Calculations on layered hexagonal (held flat) AlN with Gd on 33.3% of the cation sites (clamped to the wurtzite phase's (0001) plane at -1% biaxial strain, one quasi-random Al32Gd16N48 cell) with r2SCAN+rVV10 yield a mean atomic charge of Al from Bader analysis of 2.48 e, a mean atomic charge of Gd from Bader analysis of 1.86 e and a mean atomic charge of N from Bader analysis of -2.27 e.
With r2SCAN+rVV10, we obtain for P21/c HfO2 co-doped with 6.25% Al and 3.12% Si on the cation sublattice, charge-compensated by vacancies on 1.56% of O sites (σ = 0, single SQS configuration, Hf29Al2SiO63) a mean atomic charge of Al from Bader analysis of 2.59 e, a mean atomic charge of Hf from Bader analysis of 2.72 e, a mean atomic charge of Si from Bader analysis of 3.29 e and a mean atomic charge of O from Bader analysis of -1.39 e.
Calculations on wurtzite AlN with Sb on 33.3% of the cation sites (stress-free, one quasi-random Al32Sb16N48 cell) with r2SCAN+rVV10 yield a mean atomic charge of Al from Bader analysis of 2.49 e, a mean atomic charge of Sb from Bader analysis of 1.49 e and a mean atomic charge of N from Bader analysis of -2.15 e.
With r2SCAN+rVV10, we obtain for a zb-Al0.67Sc0.33N supercell with Be substituted at 18.8% of the cation positions and 6.25% of the N positions emptied to compensate (σ = 0, single SQS configuration, Al23Sc16Be9N45) a mean atomic charge of Al from Bader analysis of 2.48 e, a mean atomic charge of Sc from Bader analysis of 1.86 e, a mean atomic charge of Be from Bader analysis of 1.71 e and a mean atomic charge of N from Bader analysis of -2.27 e.